Calculated properties

Q: What does transition-state theory on rev-vdW-DF2//r2SCAN+rVV10 give for H2O adsorbed on a full inhibitor layer of butanal (bound by butanal → C4H7O* + ½ H2; 5.6 per nm²) on pristine TiN(100) (supercell area 1.78 nm², p<sub>gas</sub> = 10 Pa) (remark: r2SCAN+rVV10 missed its lab check on layers' densities and losses; includes a rearrangement of the surface)?
A: The base-10 logarithm of the equilibrium fractional coverage of the intact adsorbate at 250 °C, without reactions is -3.5.